Y at the Σ13 (510) symmetric tilt grain boundary about [001] in bcc Mo (one segregated atom for every 0.76 nm² of boundary) was studied in r2SCAN (remark: only its sign was checked against measurements), where its Rice-Wang ΔW$_{sep}$ per solute, most favorable free-surface site on either side of the fracture (< 0 embrittling) equals -1.47 eV and its change in the Griffith work of interfacial separation due to the solute (most stable site on either fracture surface) equals -0.31 J/m^2.